Calculated properties

crystal & case & method & remark & result \\
\hline
gaseous GaMeI2 & name: diiodo(methyl)gallium & CCSD(T)//ωB97X-D3(BJ) & not checked against measurements; probably a little low, as the bonds to iodine come out too short & EA_v 0.11 eV; vertical detachment energy of the anion 2.39 eV \\
gaseous TaMe3 & name: trimethyltantalum & CCSD(T)//ωB97X-D3(BJ) & not checked against measurements; a ground state's spin is unsure; spin-contaminated & EA_v 0.22 eV \\